Computed values

Calculations on a substitutional chlorine impurity (Cl_O) in low-density (5.24 g cm⁻³) amorphous InGaZnO4 (E_F − E_CBM = 0, vs. ½Cl2 and ½O2) with r2SCAN (remark: a learned potential made the glass; not checked against measurements) yield a standard deviation over sites of the formation energy (charge +1) of 0.36 eV.